Calculated properties

We ran r²SCAN+rVV10 on perovskite KNbO3 (stress-free, space group R3m) (remark: not checked against measurements) and found that its shortest pseudocubic lattice constant is 4.006 Å, its middle pseudocubic lattice constant is 4.007 Å, its longest pseudocubic lattice constant is 4.007 Å, its volume per formula unit is 64.34 Å³ and its Δr_max from ideal atomic positions is 0.18 Å.